At the r²SCAN level, Be on Al's site in alpha-Al2O3 (space group R-3c) (charge 0, C1 but nearly C3 symmetry) shows an average distance between the defect Be atom and 3 neighboring O atoms of 1.604 Å and a total spin moment m_spin of 1 μB.
At the PBEsol at r2SCAN's lattice level, a beryllium atom occupying a gallium lattice site next to a sulfur atom occupying an oxygen lattice site in beta-Ga₂O₃ (space group C2/m) (charge -1, at a 4-fold site of Ga and a 3-fold site of O, Cs symmetry) shows an average distance between the defect Be atom and 3 neighboring O atoms of 1.641 Å.